Crystal & Symmetry & Theory & Result \\
\hline
Zr$_{2}$Co$_{3}$Ni & R$\bar{3}$m & r²SCAN & volume 14.0 A^3/atom \\
CoTeS & P3m1 & r²SCAN+rVV10 & cobalt 3d occupation number per atom 7.8; barycentre of the filled part of the Co 3d band referenced to the Fermi energy -1.92 eV; tellurium 5s occupation number per atom 1.9; barycentre of the filled part of the Te 5s band referenced to the Fermi energy -11.57 eV; tellurium 5p occupation number per atom 4.0; barycentre of the filled part of the Te 5p band referenced to the Fermi energy -3.48 eV \\